Computed values

With r2SCAN, we obtain for monoclinic KLaSiS₄ (#11) (under uniaxial strain of -1.5% in the [100] direction) a maximum first-shell La–neighbour separation r_max of 2.983 angstrom and a mean transverse strain ε_trans of 0.414 %.
Calculations on LaAlO3 (Imma) (-1% uniaxial strain along [001]) with PBEsol yield a maximum first-shell La–neighbour separation r_max of 2.863 angstrom and a mean transverse strain ε_trans of 0.227 %.
With PBEsol, we obtain for orthorhombic La₂Se₂HI (#25) (ε_biax = +1% in the (100) plane) a maximum first-shell La–neighbour separation r_max of 2.398 angstrom and an out-of-plane strain ε⊥ for the (100) orientation of -0.364 %.
Calculations on orthorhombic LaNiGa₂ (#65) (external pressure of 12 GPa) with PBEsol yield a maximum first-shell La–neighbour separation r_max of 3.218 angstrom and a volumetric change of -9.817 %.
With PBEsol, we obtain for orthorhombic La₂TiO₅ (ε_biax = +1% in the (001) plane) a maximum first-shell La–neighbour separation r_max of 2.546 angstrom and an out-of-plane strain ε⊥ for the (001) orientation of -1.284 %.
With r2SCAN, we obtain for La4Y2O9 (C2/m) (-2.25% biaxial strain in the (001) plane) a maximum first-shell La–neighbour separation r_max of 2.831 angstrom and an out-of-plane strain ε⊥ for the (001) orientation of 1.226 %.
With PBE, we obtain for monoclinic La₂Y₃LuO₉ (#8) (ε_biax = -3% in the (100) plane) a maximum first-shell La–neighbour separation r_max of 2.993 angstrom and an out-of-plane strain ε⊥ for the (100) orientation of 3.423 %.
With PBE, we obtain for orthorhombic NaLaZr₂O₆ (#25) (external pressure of 6 GPa) a maximum first-shell La–neighbour separation r_max of 2.725 angstrom and a volumetric change of -4.250 %.